Simulation summary

compound & case & theory & remark & work function shift ΔΦ on coating [eV] \\
\hline
bare Pt(111) & ordered monolayer of the sulfonic acid C12H26O3S (R-SO3H → RSO3* + ½ H2, R = dodecyl), 3.75 molecules per nm², 1 per cell & r2SCAN+rVV10 on rev-vdW-DF2 geometries & this kind of calculation missed its lab check; such changes were mostly too negative & -0.17 \\
bare TiN(100) & ordered monolayer of the phosphonic acid C11H26NO3P (R-PO(OH)2 → RPO3H* + ½ H2, R = 11-aminoundecyl), 3.74 molecules per nm², 1 per cell & r2SCAN+rVV10 on rev-vdW-DF2 geometries & this kind of calculation missed its lab check; such changes were mostly too negative & -0.06 \\